Computed values

[r2SCAN] Lu3Ni7B2 (space group P6_3/mmc): G = 83 GPa, Young's modulus E = 212 GPa
[PBEsol] Tc3Si (space group C2/m): calculated density = 10.04 g/cm^3, ΔE vs. competing phases = -16 meV atom⁻¹, density of states at the Fermi level = 0.58 per eV per atom [lab value: Tc3Si (phase not stated): density 9.822 g/cm³ (X-ray)]
[r2SCAN] GeSi2N4 (space group P21/m): calculated density = 3.98 g/cm^3, ΔE vs. competing phases = 8 meV atom⁻¹, crystal binding energy relative to isolated atoms = 5.53 eV per atom
[r2SCAN] CuPt-ordered In2AsP: calculated electronic band gap = 0.48 eV
[HSE06] MgZnGa2Al2Te2Se6 (space group Cmm2): calculated minimum direct energy gap = 1.49 eV, bandgap calculated with spin–orbit coupling (SOC) = 1.44 eV
[r2SCAN] V3Ga2N2 (space group P-6m2) (remark: the magnetic order is undecided): magnetic moment per atom = 0.00 μB/atom
[r2SCAN] WIr4Bi (space group I4/mmm): magnetic moment per atom = 0.00 μB/atom
[r2SCAN+rVV10] BaPd (space group Fm-3m): mean atomic volume = 32.4 A^3/atom
[r2SCAN] Pr2Tm3Ru2 (space group C2/c), (100) surface: electron work function = 2.68 eV
[HSE06] MgSnN2 (space group Pna2_1): magnetic moment per atom = 0.00 μB/atom
[r2SCAN+rVV10] Rh2TaVO8 (space group Imm2): G = 86 GPa, Young's modulus E = 231 GPa
[r2SCAN] K16Mo7O29 (space group Pm): E_form = -2.19 eV per atom
[r2SCAN] BaFe8CoSi4 (space group I4/mcm): B0 = 96 GPa
[r2SCAN+rVV10] BaAu2SiSe4 (space group I222): calculated electronic band gap = 0.90 eV
[r2SCAN] Zr5N6 (space group Cmcm), Cu at infinite dilution: solution energy of Cu = 0.97 eV, Cu dissolution enthalpy under solute-saturated conditions = 0.97 eV, Cu impurity relaxation volume Ω_rel = 1.2 Å3, ΔH_sol(saturation) − ΔH_sol(elemental reference) = 0.00 eV
[r2SCAN] Ca2NiSi3 (space group P6/mmm): calculated density = 3.13 g/cm^3, ΔE vs. competing phases = 5 meV atom⁻¹, crystal binding energy relative to isolated atoms = 4.41 eV per atom, density of states at the Fermi level = 0.38 per eV per atom
[r2SCAN+rVV10] CdZnBe3S5 (space group P1): E_form = -1.06 eV per atom
[HSE06] LiGaAl2O2N2 (space group Pmc2_1): calculated minimum direct energy gap = 4.86 eV
[r2SCAN] Co2Rh (space group Cmcm): magnetic moment per atom = 1.59 μB/atom
[r2SCAN] ScAl7O12(01-18) (space group R-3): ionisation energy = 6.22 eV
[r2SCAN+rVV10] KBaBi (space group P6_3/mmc): calculated density = 5.33 g/cm^3, crystal binding energy relative to isolated atoms = 2.83 eV per atom
[r2SCAN] Zn4Po3Se (space group I-42m): mean atomic volume = 29.2 A^3/atom
[r2SCAN] Cd4O(PO4)2 (space group P21/c): mean atomic volume = 13.3 A^3/atom
[r2SCAN] SnO2 (space group Pbca): calculated density = 6.60 g/cm^3, ΔE vs. competing phases = 62 meV atom⁻¹, crystal binding energy relative to isolated atoms = 4.75 eV per atom [lab value: SnO2 (P42/mnm): cohesive energy 4.76 eV per atom (heats of formation); SnO2 (phase not stated): density 6950 kg/m³ (tetragonal)]
[r2SCAN] Ni2Ge2Se3S (space group Fmm2): G = 12 GPa, Young's modulus E = 35 GPa
[HSE06] Ca3BiCuTi3O12 (space group P1): calculated electronic band gap = 1.97 eV
[r2SCAN] Y2Ni17 (space group R-3m): magnetic moment per atom = 0.47 μB/atom [lab value: Y2Ni17 (P63/mmc): saturation moment per atom 0.259 μB]
[r2SCAN] Fe2Ni3 (space group C2/m): E_form = -0.07 eV per atom
[DD-r2SCANH with spin-orbit coupling] BeInAlSiP4 (space group I-4): calculated electronic band gap = 2.12 eV
[r2SCAN+rVV10] Li10Ca2Te3Se4(01-13) (space group P-3m1): ionisation energy = 4.44 eV
[r2SCAN+rVV10] RbKCuP (space group Pbcm): E_form = -0.41 eV per atom
[r2SCAN+rVV10] MoSi6PSe8S8 (space group P1) (remark: the magnetic order is undecided): magnetic moment per atom = 0.04 μB/atom